Computed values

Compound; Space group; System; Theory; Remark; Result; lab value
Hf₅Si₄; #162; neutral O at an interstitial site (Oᵢ), 54-atom cell, Si-rich; rMS-RPBEl; doubtful: it includes the strain energy of another functional's geometry; ΔE_f -1.9 eV; -
Ni₅Ge; #65; (100) facet, 7.1 Å film; v2-sregTM; -; workfunction 5.0 eV; -
Mg15Si; P-6m2; neutral N interstitial, 48-atom cell, Si-rich; optB88-vdW; doubtful: it includes the strain energy of another functional's geometry; ΔE_f -1.8 eV; -
SrYNi2Ge4; C2; Ba substituting for Sr, 1 in 4; r²SCAN; -; electronic DOS in a window of about ±0.4 eV centered on the Fermi energy 0.405 states/eV per atom; -
CuAg₃Co₃; #160; (112̄0) facet, 6.7 Å film; DFT-LDA; -; "electronic DOS in a window of about ±0.2 eV centered on the Fermi energy 0.831 states/eV per atom; spin polarisation near the Fermi level -63.62 %; largest on-site spin moment 1.806 Bohr magnetons"; -
TiS; I41md; (110) surface, 11.3 Å film; r²SCAN; -; E_surf 1.5 J m⁻²; -
Zn₂AuLa₈; #2; neutral Au-on-Zn antisite (Au_Zn), 33-atom cell, from the pure elements; GGA-PBEsol; -; ΔE_f -1.0 eV; -
WCo8; I4/mmm; -; HSE; doubtful: it includes the strain energy of another functional's geometry; formation enthalpy 0.1 eV/atom; -
In₂Au₂Ca; -; (100)-oriented slab, about 9 Å thick (on the ordered crystal's own axes); WC; -; electronic DOS in a window of about ±0.2 eV centered on the Fermi energy 0.598 states/eV per atom; -
Mo₂NbTa₂S₁₀; #1; N dopant on a S site (N_S) (site 5 of 10), 1 in 20; r2SCAN+D3(BJ); -; electronic DOS in a window of about ±0.4 eV centered on the Fermi energy 0.314 states/eV per atom; -
B3 MgSe; -; -; r2SCAN+SOC; -; "theoretical largest energy gap near the Fermi level 3.212 eV; theoretical E_LUMO − E_HOMO 3.212 eV"; band gap = 4.05 eV (zinc blende, 300 K)
Sc₄GeTe₄; #12; Sb dopant on a Te site (Sb_Te) (4-fold site), 1 in 24; DFT-LDA; doubtful: it includes the strain energy of another functional's geometry; substitutional energy 1.6 eV; -
L10 CuAu; -; vanadium dopant on a Cu site, 1 in 16; vdW-DF2; -; "electronic DOS in a window of about ±0.4 eV centered on the Fermi energy 0.377 states/eV per atom; spin polarisation near the Fermi level 13.50 %; net spin magnetic moment per cell 2.068 Bohr magnetons; largest on-site spin moment 1.858 Bohr magnetons"; -
AlCuCoTi; #216; Zn dopant on a Cu site (Zn_Cu), 1 in 8; GGA-PBEsol; -; electronic DOS in a window of about ±0.4 eV centered on the Fermi energy 0.726 states/eV per atom; -
Y₂FrF₇; #65; neutral vacancy on the F sublattice (V_F) (site 2 of 3), 30-atom cell; HSE; -; "theoretical largest energy gap near the Fermi level 5.659 eV; theoretical E_LUMO − E_HOMO 1.609 eV; net spin magnetic moment per cell 1 Bohr magnetons; largest on-site spin moment 0.049 Bohr magnetons"; -
HfPdAs; P-62m; (10-10) surface, 17.2 Å film; HSE; -; theoretical band gap 0.0 eV; -
SnIrLu; #189; -; HSE; -; theoretical band gap 0.0 eV; -
AcFBrI; -; S dopant on a F site (S_F) in a sheet, 1 in 9; r²SCAN; doubtful; ionization potential 6.7 eV; -
AlTaTi; #194; -; GGA-PBEsol; -; theoretical band gap 0.0 eV; -
MgScAu2; Fm-3m; (110) surface, 14.0 Å film; r2SCAN+SOC; -; electronic DOS in a window of about ±0.2 eV centered on the Fermi energy 0.501 states/eV per atom; -
Ag₂BeGeSe₄; #82; Cl dopant on a Se site (Cl_Se), 1 in 16; r2SCAN+D3(BJ)-ATM; doubtful: it includes the strain energy of another functional's geometry; substitutional energy -0.1 eV; -
Ir₂Zr₂La; #139; -; optB88-vdW; doubtful: it includes the strain energy of another functional's geometry; formation enthalpy -0.8 eV/atom; -
Mo2NbVSe8; Pmm2; -; rVV10; -; compression modulus 47 GPa; -
Zn₂HgSTe₂; #156; neutral vacancy on the Te sublattice (V_Te) (next to 3 Hg and 1 Zn), 24-atom cell, from the pure elements; PET-OMat-S (machine-learned potential); -; ΔE_f 0.8 eV; -
Rh₃Y₂Si; #194; (101̄0) facet, 9.5 Å film; HSE; -; electronic DOS in a window of about ±0.2 eV centered on the Fermi energy 0.465 states/eV per atom; -
Co₉LaMg₂; #166; Fe dopant on a Co site (Fe_Co) (6-fold site), 11.1% Fe; GGA-PBEsol; -; "cell length a 4.862 Å; c-axis length 23.45 Å; average nearest-neighbor distance at the 6-coordinate dopant site 2.380 Å; relative change in volume per atom 0.534 %"; -
Ru₃Ta; #12; neutral vacancy on the Ru sublattice (V_Ru) (site 3 of 3), 32-atom cell; HSE; -; electronic DOS in a window of about ±0.4 eV centered on the Fermi energy 0.787 states/eV per atom; -
Al₂CaO₄; #11; (010) facet, 9.4 Å film; r²SCAN; -; theoretical band gap 4.6 eV; -
SrNaAs; #216; (110) facet, 15.1 Å film; HISS+SOC; -; EA 2.4 eV; -
Sc2IrPt; P4/mmm; -; HISS; -; theoretical band gap 0.0 eV; -
Ga₂CdSiO₆; #164; neutral Si-on-Ga antisite (Si_Ga), 40-atom cell; HSE; -; "theoretical largest energy gap near the Fermi level 1.674 eV; theoretical E_LUMO − E_HOMO 0.000 eV"; -
NiPd₂Co₂; #107; (110) facet, 7.4 Å film; HSEsol; -; "electronic DOS in a window of about ±0.2 eV centered on the Fermi energy 0.186 states/eV per atom; spin polarisation near the Fermi level -8.50 %; largest on-site spin moment 2.311 Bohr magnetons"; -